- a-HfO₂, reaction Hf-O + H2O → Hf-OH + H-O of one molecule with one Hf-O bond, at one 1.92 Å bond selected for low transition-state and product energies, attacked Hf coordinated by 7 O, leaving O by 2 Hf, Hf–O–Hf angle 113°: r2SCAN+rVV10 (remark: this method missed its lab check on reaction energies; a learned potential made the glass; other bonds change too; the search is unsure in glasses with a metal; the attacked bond doesn't fully break) energy of the product minus that of the free molecule plus the empty glass -1.42 eV
- the reaction CCHCCHCHO* + O* → CCHCCHCO* + OH* on Ru(0001): rev-vdW-DF2 (remark: not checked against measurements) energy of reaction with all species adsorbed separately 0.37 eV
- CH₂CH₂OH* → CH₂CHOH* + H* on Rh(111): r2SCAN+rVV10//rev-vdW-DF2 (remark: not checked against measurements; the slab's lower magnetic state isn't used) energy of reaction with all species adsorbed separately -0.35 eV
- CH₃C(O)CHC(CH₂)O(ads) → CH₃CCHC(CH₂)O(ads) + O(ads) on Al-terminated θ-phase CuAl₂(001): r2SCAN+rVV10//rev-vdW-DF2 (remark: not checked against measurements) energy of reaction with all species adsorbed separately -1.17 eV
- stepped H-terminated 4H-SiC(000-1) surface with bilayer-high steps, reaction H* + H* → H2(g) (recombinative desorption) at two neighbouring atoms of a step's edge (Si-H and Si-H), 2.62 nm² surface cell: RPBE//r2SCAN+rVV10 (remark: not checked against measurements) pre-desorption reaction energy (to adsorbed products) 2.82 eV
- reaction Co(iPr-amd)2* → Co(iPr-amd)* + iPr-amd* on Si-terminated CoSi2(111), iPr-amd: N,N'-diisopropylacetamidinate: optB88-vdW//rev-vdW-DF2 (remark: this method puts whole depositions too far uphill) energy of reaction with all species adsorbed separately -2.43 eV
- methylated a-SiO₂ (SiOCH model) with 2.8 Si-CH₃ and 1.4 OH per nm², reaction O-H* + TiBr4 → O-TiBr3* + HBr, 1.45 nm² supercell: optB88-vdW//r2SCAN+rVV10 (remark: not checked against measurements; one patch of a glass that a learned potential made; the slab may have a lower form) ΔE, separated reactants → adsorbed products -0.70 eV, overall reaction energy, separated reactants to separated products -0.30 eV, reaction energy between isolated reactants and isolated products, surface annealed -0.43 eV, by-product desorption energy 0.40 eV
- H/GaN(0001), with the reaction site excluded from the H coverage, reaction Cl* + H* → HCl(g) (recombinative desorption) at two neighbouring top atoms (Ga-Cl and Ga-H), θ(H) = 3/4, in-plane cell area 1.05 nm²: r2SCAN+rVV10 (remark: not checked against measurements) E_rxn to fully separated products 3.58 eV
- Mo(110) clean surface, reaction OH* → O* + H* (ligand's decomposition on a metal; following H2O → OH* + H), 1.12 nm² surface cell: r2SCAN+rVV10 (remark: not checked against measurements) energy of the products relative to the reactants -1.11 eV, ΔEr (product at best site found) -1.17 eV
- a-Si₃N₄ surface bearing 4.3 NH₂ groups and 4.3 NH groups per nm², reaction NH2* + BuNH2 → C4H10N* + NH3 (BuNH2 = butylamine), 1.16 nm² supercell: r2SCAN+rVV10 (remark: not checked against measurements; its edge-sharing tetrahedra may be unusually reactive; one patch of a glass that a learned potential made; the slab has a lower form) ΔE, separated reactants → adsorbed products -0.69 eV, overall reaction energy, separated reactants to separated products -0.20 eV, by-product desorption energy 0.48 eV
- (2×1)-reconstructed Si(100) carrying one H on every dimer atom, etch step (*Si)SiCl3 + Cl(g) → *Si• + SiCl4(g) (Cl• breaking the last Si-Si back bond; once the site has reacted with 2 HCl), 1.18 nm² surface cell: HSE06-D3(BJ)//r2SCAN+rVV10 (remark: not checked against measurements; its electronic state is in doubt; without the halogen atom's spin-orbit coupling) ΔE_rxn (separated reactants → adsorbed products, before desorption) -2.47 eV
- otherwise H-covered Ge(110), reaction GeH2(g) → GeH2* (addition to dangling bonds; the Ge atom bridges the two sites) at two bonded surface atoms (bare Ge and bare Ge), 1.36 nm² cell: HSE06-D3(BJ)//r2SCAN+rVV10 with a ωB97M-V cluster correction (remark: not checked against measurements) reaction energy relative to the separated reactants -1.98 eV
- breakdown of CCCCC already adsorbed on Co/Si-terminated CoSi(100) into CCC* and C2*: r2SCAN+rVV10//rev-vdW-DF2 (remark: not checked against measurements; the slab's lower magnetic state isn't used) energy of reaction with all species adsorbed separately -0.32 eV
- clean Co(0001) surface, reaction Ru(tmm)(CO)3 → C7H5O3Ru* + H* (by C-H scission; Ru(tmm)(CO)3 = tricarbonyl(trimethylenemethane)ruthenium) at a full inhibitor layer of acetylacetone (enol) (bound by Hacac → C5H7O2* + ½ H2; 2.7 per nm²), 1.47 nm² supercell: r2SCAN+rVV10 (remark: not checked against measurements; the inhibitors move aside, over an unknown barrier) ΔE, separated reactants → adsorbed products 1.13 eV
- the reaction Ru(dmbd)(CO)* → Ru(CO)* + dmbd* on Al-terminated RuAl(100), dmbd: 2,3-dimethylbutadiene: r2SCAN+rVV10//rev-vdW-DF2 (remark: this method puts whole depositions too far uphill) energy of reaction with all species adsorbed separately 1.35 eV
- surface decomposition of CH₃CHCH₂* to CH₃CHCH* + H* on the Si termination of NbSi₂(10-12): rev-vdW-DF2 (remark: not checked against measurements) energy of reaction with all species adsorbed separately -0.26 eV
- Al(CH₃CH(CH₂)CH₃)2F(ad) → Al(CH₃CH(CH₂)CH₃)F(ad) + CH₃CH(CH₂)CH₃(ad) on NiAl(110) (Al/Ni-terminated): optB88-vdW//rev-vdW-DF2 (remark: this method puts whole depositions too far uphill) energy of reaction with all species adsorbed separately 0.33 eV
- clean W(110) surface, reaction MoCp2H2 → C10H11Mo* + H* (by C-H scission; MoCp2H2 = bis(cyclopentadienyl)dihydridomolybdenum) at a full inhibitor layer of (dimethylamino)trimethylsilane (bound by SiMe3(NMe2) → SiC5H14N* + ½ H2; 2.0 per nm²), 1.48 nm² supercell: r2SCAN+rVV10 (remark: not checked against measurements; other bonds change too; the inhibitors move aside, over an unknown barrier) ΔE, separated reactants → adsorbed products -3.31 eV
- decomposition of chemisorbed or physisorbed NiCl₂ to surface-bound NiCl and Cl on Ni/Si-terminated NiSi(111): rev-vdW-DF2 (remark: this method puts whole depositions too far uphill) energy of reaction with all species adsorbed separately -0.75 eV
- splitting of SiF₃N(CH₃)₂* into N(CH₃)₂* and SiF₃* on the TaSi₂(10-12) surface with silicon as the outermost layer: rev-vdW-DF2 (remark: not checked against measurements) energy of reaction with all species adsorbed separately -0.70 eV
- SiH₃SiH dissociation into SiH₃ and SiH on the Si-terminated (011) surface of MnP-type RhSi (lattice axes b < a < c): RPBE//rev-vdW-DF2 (remark: not checked against measurements) energy of reaction with all species adsorbed separately -0.42 eV
- OH-covered bixbyite In₂O₃(111), bridging OH site density 3.4 per nm², reaction O-H* + O-InMe2* → (O)2InMe* + CH4 (later ligand exchange; following O-H* + InMe3 → O-InMe2* + CH4; the grafted In is bonded to one O and one OH of the surface), 1.78 nm² surface cell: RPBE//r2SCAN+rVV10 (remark: not checked against measurements) E_rxn to fully separated products 0.33 eV, ΔE_rxn (separated products, best site found) 0.08 eV, pre-desorption reaction energy (to adsorbed products) 0.45 eV, product desorption energy -0.12 eV
- C₂H₄* → CH₂CH* + H* on Ni(111): rev-vdW-DF2 (remark: not checked against measurements) energy of reaction with all species adsorbed separately 0.02 eV
- Cu native-oxide surrogate, Cu₂O(100) with 5.6 bridging OH per square nanometer, reaction [C2H5O]* + HfCl4 → Cl* + [C2H5O]HfCl3 at a full inhibitor layer of ethanol (bound by EtOH + OH* → C2H5O* + H2O; 5.6 per nm²), less one molecule per cell,, 1.43 nm² supercell: rev-vdW-DF2//r2SCAN+rVV10 (remark: not checked against measurements; other bonds change too) overall reaction energy, separated reactants to separated products -0.46 eV